DFT results

Task: estimate the r2SCAN on HSE06 geometries result for the complex formed by Li in an interstitial position and Mg incorporated on the Si sublattice in alpha-quartz SiO2 (charge +1, spin 1, about C2 symmetry, nucleus: Si with 4 O at 1.60 to 1.64 Å, 3.3 Å from the atom with the most spin, mean of 2 alike) (remark: the ground state is unsure).
Answer: ∫(ρ↑ − ρ↓) dV over the atom's Voronoi cell -0.001 electrons

Q: What does PBEsol on HSE06 geometries give for Mn incorporated on the Ti sublattice in rutile TiO2 in P42/mnm, #136 (charge +1, spin 2, about C1 symmetry, nucleus: Ti with 6 O at 1.81 to 2.19 Å, 3.82 Å from the atom with the most spin, mean of 2 alike) (remark: a lower, rearranged state exists)?
A: The ∫(ρ↑ − ρ↓) dV over the atom's Voronoi cell is -0.010 electrons.

Task: estimate the PBEsol on HSE06 geometries result for the complex formed by Ta incorporated on the Zr sublattice and Cl incorporated on the O sublattice in baddeleyite (ZrO2) (charge +1, spin 1/2, on the O site with 3 Zr at a mean 2.09 Å, about C1 symmetry, nucleus: Zr with 7 O at 2.04 to 2.32 Å, 4.0 Å from the atom with the most spin).
Answer: ∫(ρ↑ − ρ↓) dV over the atom's Voronoi cell 0.035 electrons

Q: What does r2SCAN on HSE06 geometries give for Rh incorporated on the Hf sublattice in HfZrO4 in Pc, #7 (polar orthorhombic phase, Hf and Zr in alternate (001) planes, charge -2, spin 1/2, about C1 symmetry, nucleus: Rh with 5 O at 2.08 to 2.26 Å, part of the defect and with the most spin)?
A: The ∫(ρ↑ − ρ↓) dV over the atom's Voronoi cell is 0.825 electrons.

Q: What does PBEsol on HSE06 geometries give for the complex formed by a substitutional Se dopant and a substitutional B dopant in Si-I (charge 0, spin 1/2, about Cs symmetry, nucleus: Si with 4 Si at 2.36 to 2.37 Å, 5.87 Å from the atom with the most spin, mean of 2 alike) (remark: probably depends on the cell's size)?
A: The ∫(ρ↑ − ρ↓) dV over the atom's Voronoi cell is 0.006 electrons.

Task: estimate the PBEsol on HSE06 geometries result for the complex formed by Si incorporated on the Al sublattice and Si incorporated on the Al sublattice in corundum (Al2O3) (charge +1, spin 1/2, about C1 symmetry, nucleus: Si with 6 O at 1.70 to 1.89 Å, part of the defect, 3.77 Å from the atom with the most spin) (remark: this charge is never the stable one).
Answer: ∫(ρ↑ − ρ↓) dV over the atom's Voronoi cell 0.008 electrons

Q: What does r2SCAN on HSE06 geometries give for the complex formed by Cl incorporated on the O sublattice and Be incorporated on the Ga sublattice in beta-Ga2O3 in C2/m, #12 (charge +1, spin 1/2, on the Ga site with 4 O at a mean 1.84 Å and the O site with 3 Ga at a mean 1.91 Å, about C1 symmetry, nucleus: Ga with 4 O at 1.82 to 1.94 Å, 1.94 Å from the atom with the most spin)?
A: The ∫(ρ↑ − ρ↓) dV over the atom's Voronoi cell is -0.006 electrons.

Task: estimate the DD-PBE0 on HSE06 geometries result for the complex formed by Cu in an interstitial position and Y incorporated on the Hf sublattice in m-HfO2 (charge +1, spin 1/2, about C1 symmetry, nucleus: Hf with 7 O at 2.05 to 2.20 Å and 1 Cu at 2.55 Å, 2.55 Å from the atom with the most spin).
Answer: ∫(ρ↑ − ρ↓) dV over the atom's Voronoi cell -0.005 electrons